crystal & symmetry & case & theory & remark & electron affinity χ [eV] \\
\hline
RbSrCl2Br & P4/mbm & (100) surface, 3.8 Å film & WC & - & 2.0 \\
hafnium tin sulfide (HfSn$_{2}$S$_{6}$) & P$\bar{3}$1m & 2D sheet, thickness of 3 layers & rVV10 & doubtful: the cells may differ in a second way, such as a distortion that only some of them made, so their differences needn't come from the stated change & 6.1 \\